Calculated properties

At the DFT-HSE06 level, AgSn2Sb3 in Cc shows a N(E) within ~0.4 eV of EF of 0.083 states/eV per atom.
According to WC, tetragonal Sn3ZnRh4Sr2 in P-4m2 has a N(E) within ~0.4 eV of EF of 0.486 states/eV per atom.
At the DFT-HSE06 level, tetragonal PdTa in P4/nmm shows a N(E) within ~0.4 eV of EF of 0.388 states/eV per atom.
According to DFT-r2SCAN, Cu substituting for Co in CoNb3S6 in P6322 (1 in 4) has a N(E) within ~0.4 eV of EF of 0.423 states/eV per atom.
At the DFT-PBEsol level, a neutral Co vacancy in Hf3RhCo2 in P4/mmm (24-atom cell) shows a N(E) within ~0.4 eV of EF of 0.908 states/eV per atom, a spin polarization near the Fermi level of -1.64 %, a net μ_spin per cell of 2.553 μ_B and a largest atomic spin magnetic moment of 0.830 μ_B.
According to TM, tetragonal InPt6Cr in P4/mmm has a N(E) within ~0.4 eV of EF of 0.865 states/eV per atom, a spin polarization near the Fermi level of 39.19 % and a largest atomic spin magnetic moment of 2.554 μ_B.
According to DFT-PBEsol, a neutral carbon vacancy (next to 1 Ta and 5 Ti) in orthorhombic Ti3TaC4 in Cmmm (cell size N_atoms = 48) has a N(E) within ~0.4 eV of EF of 0.241 states/eV per atom.
At the MS-B86bl level, a neutral aluminum vacancy (site 4 of 5) in triclinic Al9NiMo2 in P1 (cell size N_atoms = 36) shows a N(E) within ~0.4 eV of EF of 0.466 states/eV per atom.